Formula; Case; Method; Remark; Minimum intra-cluster W-W bond length [angstrom]; Nearest-neighbor distance to a surface Si atom [angstrom]; Cluster net charge from Bader analysis [e]; net spin magnetisation of the cluster by Hirshfeld partitioning [μ_B]; Cluster/support interaction energy with the isolated cluster kept at its adsorbed geometry (positive for attraction) [eV]
a 6-atom W cluster on bare C54-TiSi2(001); lowest flat-lying form; r2SCAN+rVV10; "the thin slab distorts; the surface is metastable, as it has a lower form"; 2.49; 2.42; -1.02; 0.0; 20.58